1. CsTl2CeCl6 (space group #14): r2SCAN+U number of 5p electrons per cesium atom in filled states 6.0, occupied Cs 5p band center relative to the valence band maximum -8.03 eV, number of 6s electrons per thallium atom in filled states 1.9, occupied Tl 6s band center relative to the valence band maximum -4.36 eV, number of 6p electrons per thallium atom in filled states 0.7, number of 5d electrons per cerium atom in filled states 1.5
2. Cu2PdGeS4 (space group #121): r²SCAN number of 4p electrons per germanium atom in filled states 2.2, number of 3p electrons per sulfur atom in filled states 4.7, occupied S 3p band center relative to the Fermi level -4.26 eV
3. LaAuGa2 (space group #63): r²SCAN number of 4s electrons per gallium atom in filled states 1.1, occupied Ga 4s band center relative to the Fermi level -6.51 eV, number of 4p electrons per gallium atom in filled states 2.2, occupied Ga 4p band center relative to the Fermi level -2.70 eV
4. Ni2PdPtTe6 (space group #146): r²SCAN number of 5s electrons per tellurium atom in filled states 1.9, occupied Te 5s band center relative to the Fermi level -11.82 eV, number of 5p electrons per tellurium atom in filled states 4.2, occupied Te 5p band center relative to the Fermi level -3.62 eV
5. RbAsF6 (space group #148): r²SCAN number of 4p electrons per rubidium atom in filled states 6.0, occupied Rb 4p band center relative to the valence band maximum -5.85 eV, number of 4s electrons per arsenic atom in filled states 0.6, occupied As 4s band center relative to the valence band maximum -8.24 eV, number of 4p electrons per arsenic atom in filled states 0.9, occupied As 4p band center relative to the valence band maximum -4.37 eV
6. Y5Mg4Pd (space group #123): r²SCAN number of 4d electrons per yttrium atom in filled states 2.4, occupied Y 4d band center relative to the Fermi level -1.28 eV, number of 4d electrons per palladium atom in filled states 9.3, occupied Pd 4d band center relative to the Fermi level -3.26 eV
7. Sr4MnF10 (space group #87): r2SCAN+U number of 3d electrons per manganese atom in filled states 5.1, occupied Mn 3d band center relative to the valence band maximum -1.10 eV, number of 2p electrons per fluorine atom in filled states 5.8, occupied F 2p band center relative to the valence band maximum -2.47 eV
8. Co2SbTe2 (space group #194): r2SCAN+rVV10 number of 3d electrons per cobalt atom in filled states 8.0, occupied Co 3d band center relative to the Fermi level -1.71 eV, number of 5s electrons per antimony atom in filled states 1.7, occupied Sb 5s band center relative to the Fermi level -9.96 eV, number of 5p electrons per antimony atom in filled states 3.4, occupied Sb 5p band center relative to the Fermi level -4.10 eV
9. MnZr(BO3)2 (space group #148): r2SCAN+U number of 3d electrons per manganese atom in filled states 5.1, occupied Mn 3d band center relative to the valence band maximum -2.03 eV, number of 4d electrons per zirconium atom in filled states 1.7, occupied Zr 4d band center relative to the valence band maximum -4.75 eV, number of 2p electrons per boron atom in filled states 1.0, occupied B 2p band center relative to the valence band maximum -5.65 eV
10. Mg2FeMoO6 (space group #1): r2SCAN+U number of 3d electrons per iron atom in filled states 6.1, occupied Fe 3d band center relative to the valence band maximum -3.59 eV, number of 4d electrons per molybdenum atom in filled states 3.3, occupied Mo 4d band center relative to the valence band maximum -6.18 eV, number of 2p electrons per oxygen atom in filled states 5.1, occupied O 2p band center relative to the valence band maximum -4.19 eV
11. Sr12Zn5In (space group #71): r²SCAN number of 3d electrons per zinc atom in filled states 10, occupied Zn 3d band center relative to the Fermi level -7.21 eV, number of 5s electrons per indium atom in filled states 1.7, occupied In 5s band center relative to the Fermi level -4.80 eV, number of 5p electrons per indium atom in filled states 3.8, occupied In 5p band center relative to the Fermi level -0.77 eV
12. Ag5HgCl12 (space group #2): r2SCAN+rVV10 number of 4d electrons per silver atom in filled states 9.5, occupied Ag 4d band center relative to the valence band maximum -3.28 eV, number of 5d electrons per mercury atom in filled states 10, occupied Hg 5d band center relative to the valence band maximum -5.68 eV, number of 3p electrons per chlorine atom in filled states 5.4, occupied Cl 3p band center relative to the valence band maximum -2.46 eV
13. Rb3Ir2H9 (space group P63/mmc): r²SCAN number of 4p electrons per rubidium atom in filled states 6.0, occupied Rb 4p band center relative to the valence band maximum -10.49 eV, number of 5d electrons per iridium atom in filled states 8.1, occupied Ir 5d band center relative to the valence band maximum -1.79 eV, number of 1s electrons per hydrogen atom in filled states 1.2, occupied H 1s band center relative to the valence band maximum -3.27 eV
14. Y3Co2In3 (space group #38): r²SCAN number of 5p electrons per indium atom in filled states 2.3, occupied In 5p band center relative to the Fermi level -2.25 eV
15. CsYHgI6 (space group #5): r2SCAN+rVV10 number of 5p electrons per cesium atom in filled states 6.0, occupied Cs 5p band center relative to the valence band maximum -7.35 eV, number of 4d electrons per yttrium atom in filled states 1.8, number of 5d electrons per mercury atom in filled states 10, occupied Hg 5d band center relative to the valence band maximum -6.04 eV, number of 5p electrons per iodine atom in filled states 5.4
16. FeNi5Pd12 (space group #65): r²SCAN number of 3d electrons per iron atom in filled states 6.4, occupied Fe 3d band center relative to the Fermi level -4.01 eV, number of 3d electrons per nickel atom in filled states 8.7, occupied Ni 3d band center relative to the Fermi level -2.11 eV, number of 4d electrons per palladium atom in filled states 9.3, occupied Pd 4d band center relative to the Fermi level -2.95 eV
17. LaNi4As2 (space group R-3m): r²SCAN number of 5d electrons per lanthanum atom in filled states 2.3, occupied La 5d band center relative to the Fermi level -2.89 eV, number of 4f electrons per lanthanum atom in filled states 0.2, occupied La 4f band center relative to the Fermi level -1.86 eV, number of 3d electrons per nickel atom in filled states 8.9, occupied Ni 3d band center relative to the Fermi level -1.94 eV
18. PbB2O3F2 (space group P31m): r²SCAN number of 6s electrons per lead atom in filled states 1.9, occupied Pb 6s band center relative to the valence band maximum -4.33 eV, number of 6p electrons per lead atom in filled states 0.8, occupied Pb 6p band center relative to the valence band maximum -2.77 eV, number of 2p electrons per boron atom in filled states 1.0, occupied B 2p band center relative to the valence band maximum -5.57 eV
19. Lu3Os4Si13 (space group #223): r²SCAN number of 3p electrons per silicon atom in filled states 2.7, occupied Si 3p band center relative to the Fermi level -4.03 eV
20. La2IrPdCu (space group P4/nmm): r²SCAN number of 5d electrons per lanthanum atom in filled states 2.1, occupied La 5d band center relative to the Fermi level -2.40 eV, number of 4f electrons per lanthanum atom in filled states 0.2, occupied La 4f band center relative to the Fermi level -1.93 eV, number of 5d electrons per iridium atom in filled states 8.1, occupied Ir 5d band center relative to the Fermi level -2.19 eV
21. TlBrO4 (space group #62): r²SCAN number of 2p electrons per oxygen atom in filled states 4.7, occupied O 2p band center relative to the valence band maximum -2.44 eV
22. Ba2BiGeS5 (space group #36): r2SCAN+rVV10 number of 5p electrons per barium atom in filled states 6.0, occupied Ba 5p band center relative to the Fermi level -13.55 eV, number of 6s electrons per bismuth atom in filled states 2.0, occupied Bi 6s band center relative to the Fermi level -11.37 eV, number of 6p electrons per bismuth atom in filled states 2.2, number of 4s electrons per germanium atom in filled states 1.5
23. NdPtGe2 (space group #71): r²SCAN number of 5d electrons per neodymium atom in filled states 2.2, occupied Nd 5d band center relative to the Fermi level -2.90 eV, number of 5d electrons per platinum atom in filled states 8.9, occupied Pt 5d band center relative to the Fermi level -4.16 eV, number of 4s electrons per germanium atom in filled states 1.4, occupied Ge 4s band center relative to the Fermi level -9.00 eV
24. Ca6AuGa5 (space group Cmmm): r²SCAN number of 5d electrons per gold atom in filled states 9.8, occupied Au 5d band center relative to the Fermi level -4.53 eV, number of 4s electrons per gallium atom in filled states 1.6, occupied Ga 4s band center relative to the Fermi level -5.83 eV, number of 4p electrons per gallium atom in filled states 2.7, occupied Ga 4p band center relative to the Fermi level -1.47 eV